With r2SCAN+rVV10, we obtain for CrMo₂Se₂S₄ (R3m) (at 600 kelvin) a κ_ph of 23 W m⁻¹ K⁻¹, an isotope-pure lattice thermal conductivity (LTC) of 25 W m⁻¹ K⁻¹, a κ_L at 100 nm grain size of 14 W m⁻¹ K⁻¹, a phononic thermal diffusivity of 11 mm²/s, a C_V of 2.14 MJ/(m³ K) and a heat-capacity-weighted anharmonic linewidth (% of frequency) of 0.78.